Calculated properties

Task: estimate the r²SCAN result for Zr2Au4Zn3 (space group No. 12).
Answer: V/N 17.5 Å3/atom

Q: What does SevenNet-0 (machine-learned potential) give for V2TaIr9 (space group P4/mmm)?
A: The shear modulus (VRH average) is 75.20 GPa, the Young's modulus E in the Hill approximation is 208.4 GPa, the C11 is 380.0 GPa, the C12 is 268.8 GPa, the C13 is 262.8 GPa and the C33 is 377.7 GPa.

Q: What does LDA give for Na2BeGeP2 (space group P3m1)?
A: The threshold energy for strong absorption (10 per micrometer) is 1.925 eV, the optical reflectance for 589 nm light is 40.60 %, the index of refraction at 589 nm is 4.359, the k (589 nm) is 0.797, the index of refraction at 193 nm is 1.268 and the k (193 nm) is 2.547.

Task: estimate the LDA result for a nanosheet of CdCl2 (remark: doubtful).
Answer: m_h* (harmonic average over directions) 1.057 mₑ

Q: What does r2SCAN+rVV10 give for TiMoCu4Ag2 (space group No. 115)?
A: The density of states within about 0.2 eV of the Fermi energy is 0.682 states/eV per atom, the spin polarisation in the vicinity of the Fermi level is -22.98 % and the largest atomic spin magnetic moment is 2.125 μ_B.

Task: estimate the HSE result for RuCo2NiSi2 (space group P3m1).
Answer: magnetization M 0.66 μB per atom

Q: What does r2SCAN+SOC give for Ti3ZrBi2P2 (space group No. 164) (P3m1 order with 4% unlike pairs) (remark: doubtful: it includes the strain energy of another functional's geometry)?
A: The formation energy per atom is -0.90 eV per atom.

Task: estimate the GFN1-xTB (tight binding) result for GeC (space group R3m).
Answer: V/N 12.4 Å3/atom

Task: estimate the HSE result for InPd4BiSb2 (space group No. 9) (remark: doubtful: it includes the strain energy of another functional's geometry).
Answer: energy relative to the Imm2 ordering -14.38 meV atom⁻¹

Q: What does r²SCAN give for C8H6N2S6 (space group P21/c) (at 0.5 GPa)?
A: The electron effective mass m* is 0.81 mₑ.

Q: What does RS-DDH give for C6H4F4Br2P2 (space group No. 2) (at 1.5 GPa)?
A: The computed energy band gap is 4.54 eV.

Task: estimate the r2SCAN+D3(BJ) result for BiN2F5 (space group Immm) (+3% biaxial strain in the (100) plane).
Answer: V/N 18.0 Å3/atom

Task: estimate the HSE result for Lu3ScGe4 (space group No. 8) (+2% biaxial strain in the (010) plane, other dimensions held) (remark: doubtful: the average over energy may be far from the value at the Fermi level itself, and can even change the other way).
Answer: density of states within about 0.2 eV of the Fermi energy 0.373 states/eV per atom

Q: What does PET-OMat-S (machine-learned potential) give for LaAu2AgGa2 (space group No. 164)?
A: The V/N is 21.0 Å3/atom.

Q: What does PET-OMAD-S (machine-learned potential) give for InGa4P2As3 (space group Imm2) (-4.5% biaxial strain in the (001) plane)?
A: The V/N is 21.6 Å3/atom.

Task: estimate the GGA-PBEsol result for MoCu3S4 (space group No. 215).
Answer: V/N 19.3 Å3/atom

Task: estimate the GGA-PBEsol result for Ti8Si2C3N (space group No. 8).
Answer: density of states within about 0.4 eV of the Fermi energy 0.467 states/eV per atom

Q: What does r²SCAN give for Ga2S3 (space group No. 8) (+1.6% uniaxial strain along [001])?
A: The mean lateral strain ε_lat is -0.388 %.

Q: What does r²SCAN give for Ag2MnTeO6 (space group R3)?
A: The threshold energy for strong absorption (10 per micrometer) is 1.906 eV, the optical reflectance for 589 nm light is 26.89 %, the index of refraction at 589 nm is 2.978, the k (589 nm) is 0.684, the index of refraction at 193 nm is 1.633 and the k (193 nm) is 0.863.

Task: estimate the r²SCAN result for Ca2Pd3Ga (space group R-3m).
Answer: bulk modulus K 95 GPa

Q: What does HSE06+D3 give for HfPtSSe3 (space group Pm)?
A: The bulk modulus K is 32 GPa.

Q: What does AM05 give for PtTe5 (space group Cmmm)?
A: The density of states within about 0.2 eV of the Fermi energy is 0.328 states/eV per atom.

Task: estimate the HSE result for Pt4AuNi5 (space group No. 123).
Answer: computed energy band gap 0.00 eV

Task: estimate the MACE-MPA-0 (machine-learned potential) result for Nb4W2CoAg (space group No. 166).
Answer: lowest Γ-point phonon frequency excluding acoustic modes (imaginary reported as negative) 89.10 cm^-1